First-principles data

formula & system & method & remark & frequency up to which the spectral thermal conductivity integrates to 50% of κ$_{lat}$ [THz] & phonon mean free path at 50% cumulative thermal conductivity [nm] \\
\hline
wurtzite gallium mononitride & Co-for-Ga substitution, charge +2, no free-carrier scattering, 1e20 defects/cm³, 300 K, relaxation-time approximation & r2SCAN + T-matrix and Boltzmann transport & this method missed its lab check on dopants that give free carriers; the defect's scattering is probably a little low; the change in the bonds probably reaches beyond the atoms calculated & 2.3 & 860 \\